Computed values

Within HSE06 ΔSCF on r2SCAN+rVV10 geometries, a Si atom (bonded to N and 3 C; one of 2 alike) of intact adsorbed SiMe3(NHSiMe3) on bare Ge(100) slab with p(2×2) dimer buckling (0.78 nm⁻² coverage) (remark: its lab check passed, but had no case like this) is found to have a Si 2p3/2 binding energy (referenced to the vacuum level of the adsorbate-free surface, calibrated to one measured line) of 106.11 eV.

Within r2SCAN+rVV10, ferroelectric Pca21-phase ZrO₂ with uncompensated V_O (3.12% of O sites) ((001) film, -2% biaxial strain, Zr₃₂O₆₂ supercell, uniform switching with O crossing the cation planes via Pbcm) is found to have an average anion displacement relative to the cations of 0.686 Å and an effective charge of an anion over its travel of -1.96 e.

Within rev-vdW-DF2, an ordered monolayer of the thiol C10H5F17S (R-SH → RS* + H*, R = 1H,1H,2H,2H-perfluorodecyl, H* on a surface anion) on hexagonal La₂O₃, clean (0001) surface (2.99 molecules/nm², 2 per cell) (remark: this kind of calculation missed its lab check; such tilts were far too large; includes a rearrangement of the surface) is found to have an average tail tilt angle from the surface normal of 40 deg.

Within r2SCAN + T-matrix and Boltzmann transport, Pt on Ga's site in wurtzite GaN (P63mc) (charge -1, 2 unpaired electrons, no free-carrier scattering, 1e20 defects/cm³, averaged over directions) (remark: this method missed its lab check on dopants that give free carriers; the defect's scattering is probably a little low; leaves out scattering by the defect's spin or reorientation) is found to have a κL (300 K, boundary MFP 20 nm) of 15.3 W m-1 K-1, a κL (300 K, boundary MFP 100 nm) of 30.3 W m-1 K-1 and a κL (300 K, boundary MFP 1000 nm) of 45.0 W m-1 K-1.